Calculated properties

crystal & space group & system & functional & E_vac − E_F [eV] \\
\hline
Zr4N3 & C2/m, no. 12 & (201) slab & DFT (r2SCAN) & 3.29 \\